DFT results

At the PBEsol on r2SCAN geometries level, one impact of a neutral 25 eV Ar atom on α-cristobalite SiO2(101) with 4.9 single silanols per nm², after adding 2.5 HF per nm² (incident along the surface normal, aim point 0.1 Å from the topmost Si, trajectory 0.65 Å from F (0.4 Å above the top) and 0.10 Å from Si (1.1 Å below the top), T = 0 K) (remark: not checked against measurements; a longer run might end differently; one trajectory, not a mean) shows a total-energy difference, final state (relaxed slab, departed species at rest) minus initial state (undisturbed slab, free projectile) of 1.62 eV.
According to HSEsol, a La vacancy next to a Si atom occupying an Al lattice site (VLa–SiAl) in rhombohedral LAO (most stable configuration of each charge state) (remark: its two charges lie on unlike sites or axes; not checked against measurements) has a (−2/−1) thermodynamic transition level above the valence band edge of 0.61 eV.
According to GGA-PBEsol, polar orthorhombic (Pca21) Hf0.5Zr0.5O2 with N on 3.12% of the anion sites and compensating vacancies on 1.56% of the O sites (ε = 0% (biaxial), (111) film, Hf16Zr16O61N2 SQS supercell, uniform P reversal, spacer and polar layers trading places) (remark: not checked against measurements) has a polarization switching barrier of 62.6 meV per formula unit, an energy of the polarization-reversed state with respect to the starting state, for a fixed dopant arrangement of 35.6 meV per formula unit and a spontaneous polarization Ps (half the switched charge along c) of 51.8 μC cm⁻².
According to optB88-vdW//rev-vdW-DF2, the reaction SiN(C(CH3)(NCH(CH3)2))(CH(CH3)2)* → iPr-amd* + Si* on Ni/Si-terminated NiSi(010) (axes b < a < c) (iPr-amd: N,N'-diisopropylacetamidinate) (remark: not checked against measurements; the surface itself rearranges) has a ΔrE for separately adsorbed species of -0.30 eV.
According to ωB97M-V/SMD//B3LYP-D4, the first transition state in the aqueous cleavage of the Si-O bond of Si(OH)3-OHf(OH)3 (a cluster model of a silicate of Hf) by F⁻ (3 further explicit waters, etchant at 1 mol/L, associative path; at this point: Si-F forms) has a bond order (Wiberg) of the Si–O linkage to the departing fragment of 0.78, an IAO charge on the leaving O of -0.98 e and a WBI of the forming Si–F bond of 0.28.
At the LDA on r2SCAN+rVV10 geometries level, an unsupported (101) thin film of I41/amd anatase TiO2 with a thickness of 6 metal-atom layers (2×1 cell, bare faces, 2 neodymium in place of titanium and 1 oxygen vacancy per 39 Å² cell, dopants in the first cation layer from the surface) (remark: not checked against measurements) shows a solution energy (taking up hexagonal Nd2O3 and giving off rutile TiO2) of 0.544 eV per Nd and a change in E_vac(dopant side) − E_vac(far side) due to doping of -1.72 eV.
At the r²SCAN level, substitutional N_Si near the interface of Si4O5N2 with an Si(001) substrate (in the silicon, 7.3 Å away from interface 1) (remark: one site in one model; shallow levels aren't counted) shows an equilibrium trap charge state with EF at Ev of Si of 0.00 e and a defect charge state with the Fermi level at the Si conduction band edge of -1 e.
According to HSE06 on r2SCAN geometries, a Ga atom (bonded to 4 O at 1.80 to 1.89 Å) in amorphous gallium zinc oxide with an atomic Ga:Zn ratio of 1:1 (undefected host, quenched structure no. 4) (remark: such values missed their lab check; a learned potential made the glass) has a quadrupole interaction constant C_Q of the ⁷¹Ga nucleus of 19.6 MHz.
According to HSE, a N atom occupying an O lattice site next to a C atom occupying an O lattice site (NO–CO) in ferroelectric orthorhombic hafnia (charge 0, spin 1/2, on the O site with 4 Hf at a mean 2.18 Å and the O site with 4 Hf at a mean 2.18 Å, about C1 symmetry, nucleus: Hf with 6 O at 2.02 to 2.22 Å and 1 N at 2.41 Å, 3.62 Å from the atom with the most spin) (remark: the electron may be partly the host's own; the isotropic part lacks core polarization) has a ¹⁷⁷Hf A-tensor eigenvalue of smallest magnitude of 31.5 MHz, a ¹⁷⁷Hf principal hyperfine coupling constant (middle by magnitude) of 32.7 MHz and a largest-magnitude principal value of the ¹⁷⁷Hf hyperfine tensor of 38.2 MHz.
At the HSE level, a Hf atom occupying an Al lattice site next to a Hf atom occupying an Al lattice site (HfAl–HfAl) in alpha-aluminum oxide [R-3c] (charge 0, spin 1, about Ci symmetry, nucleus: O with 3 Al at 1.83 to 1.98 Å and 1 Hf at 2.08 Å, 2.08 Å from the atom with the most spin, mean of 2 alike) (remark: the ground state is unsure) shows a principal component of A(¹⁷O) with the smallest absolute value of -1.51 MHz, an intermediate-magnitude principal value of the ¹⁷O hyperfine tensor of -3.33 MHz, a ¹⁷O HFC principal value Aii (greatest in magnitude) of -5.60 MHz and a core correction A1c to the ¹⁷O Fermi-contact hyperfine coupling of 1.01 MHz.
According to ωB97M-V/SMD//B3LYP-D4 with no outer waters, aqueous [Hf(C3H2O4)2(OH)2]²⁻ (octahedral, singlet, ligand bound by 4 carboxyl O; ligand, in any protonation state: malonate) has a Hf partial atomic charge (IAO) of 1.68 e, a mean intrinsic atomic orbital charge per malonate ligand of -1.36 e, an average intrinsic atomic orbital (IAO) charge per OH ligand of -0.48 e and a charge of the most positive hydrogen atom in the intrinsic atomic orbital basis of 0.397 e.
According to HSE06 on r2SCAN geometries, an In atom (bonded to 6 O at 2.15 to 2.25 Å) in amorphous In-Ga-Zn oxide (In:Ga:Zn = 4:1:1) (defect-free, quenched sample 7) (remark: such values missed their lab check, which had only other elements; a learned potential made the glass) has a ¹¹⁵In C_Q of 177 MHz.
At the PBEsol on HSE06 geometries level, a Hf vacancy next to a Ti atom occupying a Hf lattice site (VHf–TiHf) in zircon-type hafnium silicate (charge -1, spin 1/2, about C1 symmetry, nucleus: Hf with 8 O at 1.97 to 2.36 Å, 2.36 Å from the atom with the most spin) (remark: this charge is never the stable one) shows an atomic spin population (Voronoi partitioning) of -0.007 electrons.
According to PW6B95-D3(BJ)//ωB97X-D3(BJ), the reactant complex of the gas-phase silylation Hf(N(CH3)2)4 + SiH2Cl2 → Hf(N(CH3)2)3(SiHCl2) + HN(CH3)2 (singlet state) (remark: not checked against measurements) has a relative enthalpy at 298 K (vs. separated reactants) of -60.3 kJ mol⁻¹.
At the r2SCAN+rVV10 level, zinc-blende Al0.75Sc0.25N co-doped with 2.08% Hf on the cation sublattice and 2.08% C on the anion sublattice (zero stress, one Al35Sc12HfCN47 special quasirandom structure (SQS)) shows an effective coordination number around Al of 4.0, a mean interatomic distance from Al to its bonded neighbors of 1.912 Å, an effective coordination number around Sc of 4.0, a mean interatomic distance from Sc to its bonded neighbors of 2.067 Å, an effective coordination number around Hf of 4.0 and a mean interatomic distance from Hf to its bonded neighbors of 2.044 Å.
According to HSE, Zn interstitial migration in gallium arsenide (path: the lowest for long-range travel, charge 0) (remark: a rival form or path lies close; the same calculation in r2SCAN missed its lab check) has a lowest principal value of the elastic dipole difference, saddle point minus orientation-averaged ground state (positive = expansive) of -2.1 eV, a second-largest eigenvalue of the migration dipole tensor P_sad − ⟨Pgs⟩, ground state averaged over its orientations, positive sign for dilation of -1.0 eV and a largest eigenvalue of ΔPij = Pij(saddle) − ⟨Pij(ground state)⟩ averaged over orientations (positive for lattice expansion) of 3.1 eV.